Calculated properties

Formula  Symmetry  Case  Method  Remark  Result
Co3Fe2Sn  P-3m1  -  PBEsol  -  elastic stiffness c13 113.2 GPa; elastic stiffness c33 298.6 GPa; elastic stiffness c44 60.51 GPa; largest local magnetic moment (spin contribution) 2.844 μ_B; VRH Poisson's ratio 0.331; longitudinal wave velocity of the polycrystalline aggregate 5.474 km s⁻¹
Zr2N2Se  P-3m1  -  PBEsol  -  volume 15.0 Å3/atom
CGe5Si2  Cmm2  at 4 GPa  AM05  -  volume 18.2 Å3/atom
KYSe2  R3m  -  SG4  -  volume 28.4 Å3/atom
Be2KLiSb2  P-3m1  on the lattice of KLiBe2As2  r2SCAN  -  theoretical electronic band gap 0.00 eV
Al5AsSb4  I-4  at 1.5 GPa  HSE06  -  theoretical E_g^dir 2.224 eV
MgS3Zn2  I-4m2  +0.75% shear strain between [001] and [110]  vdW-DF-cx  -  E(ε) − E(0) 0.111 meV atom⁻¹; shear stress σ_s 0.240 GPa
BaCd2  P6/mmm  -  PET-OMat-S (machine-learned potential)  doubtful: it relaxed to a cell whose proportions differ from the given one's by over 8%  Hill-averaged shear modulus G_H 8.38 GPa; Hill-averaged Young's modulus 22.58 GPa; elastic stiffness c11 41.30 GPa; elastic stiffness c12 28.40 GPa; elastic stiffness c13 16.06 GPa; elastic stiffness c33 28.31 GPa
CoCr3Sn2  P4mm  -  PBEsol  -  length of lattice vector a 3.121 angstrom; c lattice constant 8.787 angstrom; theoretical density 8.775 g/cm3; ⟨d_NN⟩ 2.577 angstrom; Co–neighbour distance averaged over the 4 closest atoms 2.562 angstrom
Ti6GaO  R-3  -  r2SCAN  -  density of states within about 0.2 eV of the Fermi energy 0.774 states/eV per atom
Mg4Se5Zn  I-4m2  -  PBEsol  -  static ε_r 7.8
Pb4S4SeZn  R3m  -  r2SCAN  -  heat of formation -0.64 eV atom⁻¹
AlBaLi2S4  I222  -  vdW-DF-C09  -  heat of formation -1.54 eV atom⁻¹
B6Hf2Sc  P6/mmm  -  mBEEF  -  volume 9.8 Å3/atom
Sr2LaNi  P4mm  -  HSE06  doubtful: it includes the strain energy of another functional's geometry  heat of formation 0.02 eV atom⁻¹
TaNi  P4/nmm  +1.5% biaxial strain in the (001) plane, other dimensions held  LDA  -  density of states within about 0.2 eV of the Fermi energy 0.579 states/eV per atom; ⟨v_F⟩ 4.287 10⁵ m/s; E(ε) − E(0) 9.851 meV atom⁻¹; average in-plane stress (tensile positive) 7.425 GPa